* NiMoZrHf (P4mm): HSE06 lowest Γ-point phonon frequency excluding acoustic modes (imaginary reported as negative) 61.83 cm⁻¹
* titanium(II) selenide (Pnma): LDA electronic DOS in a window of about ±0.4 eV centered on the Fermi energy 0.655 states/eV per atom
* GaRhNbLi (F-43m): PBEsol (remark: doubtful) ε(0) 38.5
* MgHf5 (P4/mmm): HSE06 B0 90 GPa
* FeVF6 (R-3), (0001)-plane biaxial strain: +2%: r²SCAN lowest Γ-point phonon frequency excluding acoustic modes (imaginary reported as negative) 101.8 cm⁻¹
* CsSbI6 (R-3m): HSE06 ΔHf -0.61 eV/atom
* MgSi (P2_1/m): r²SCAN unit cell dimension a 4.428 Å, b lattice parameter 3.621 Å, unit-cell parameter c 5.120 Å, D_calc 2.284 g/cm^3, ⟨dNN⟩ 2.536 Å, lattice angle β of the conventional cell 111.9 deg
* Ba2NF (R-3m), +2.4% (0001) biaxial strain, out-of-plane dimension fixed: optB88-vdW strain energy 9.519 meV/atom, average in-plane stress (tensile positive) 2.857 GPa
* ZnPdZr2 (P4/mmm): PBEsol (remark: without LO-TO splitting) highest-frequency Γ mode without LO–TO splitting 205 cm⁻¹
* Cu4Pt (C2/m): PBEsol (remark: doubtful: it relaxed to a cell whose proportions differ from the given one's by over 8%) Debye temperature (elastic) 317.5 K
* Cu2SiO3 (Cmc2_1), +1.6% (100) biaxial strain, out-of-plane dimension fixed: rVV10 ⟨dNN⟩ 1.741 Å, shortest Cu–neighbor distance in the first coordination shell 1.916 Å, maximum first-shell bond length around copper 1.916 Å
* Mg5BaP4 (P-3m1), under uniaxial strain of +2.25% in the [1-100] direction: r²SCAN lowest Γ-point phonon frequency excluding acoustic modes (imaginary reported as negative) 69.09 cm⁻¹, relative permittivity εr (electronic contribution, averaged over directions) 7.683, long-wavelength refractive index n∞ averaged over polarisation directions 2.772
* InLiRb2Br2Cl4 (P-1): vdW-DF-C09 ΔHf -2.02 eV/atom
* WSrCd2O6 (C2/m): Hartree-Fock (remark: without LO-TO splitting) highest-frequency Γ mode without LO–TO splitting 902 cm⁻¹
* zinc monosulfide (P6_3mc): HSE06 calculated E_gap 3.29 eV [measured: ZnS (phase not stated): band gap 3.6 eV (300 K)]
* In2CaBaN2 (Imma), lattice fixed to that of BaSrIn2N2: r²SCAN electronic DOS in a window of about ±0.4 eV centered on the Fermi energy 0.182 states/eV per atom
* Re2N (P63/mmc): HSE06 calculated E_gap 0.00 eV
* ordered K2S0.5Se0.5 (R-3m): HLE17 (remark: doubtful) directional harmonic mean hole mass ⟨1/mh*⟩⁻¹ 7.461 m0
* Ga2Zn2MgSr (P-3m1): PBEsol product of resistivity and electron mean free path in the ab plane 14.24 10⁻¹⁶ Ω m², out-of-plane (c-axis) ρλ product 16.96 10⁻¹⁶ Ω m², Hill-averaged Poisson ratio 0.257, polycrystalline P-wave velocity 4.283 km s⁻¹, aggregate shear-wave velocity VS 2.451 km s⁻¹, Debye temperature (elastic) 298.0 K
* L21 AlCo2Mn, (111)-plane biaxial strain: +2.4%: HSE06 calculated E_gap 0.00 eV
* SnBaO2 (Pmmn): PBEsol (remark: doubtful) me* 0.97 m0
* Sn3TiC4 (P3m1): PET-OMAD-S (machine-learned potential) lowest Γ-point phonon frequency excluding acoustic modes (imaginary reported as negative) 66.78 cm⁻¹, average κL at room temperature 75.85 W/(m K), κL (⊥ c, 300 K) 93.91 W/(m K), κph ∥ c at room temperature 39.74 W/(m K), isotopically pure lattice thermal conductivity κ_pure at room temperature, averaged over x, y and z 103.5 W/(m K)
* Bi3Sb2Te (P-3m1): LDA mean atomic volume 31.2 Å3/atom
* Ba3Mg3SbAs2H3 (R3): DD-r2SCANH calculated E_gap 2.78 eV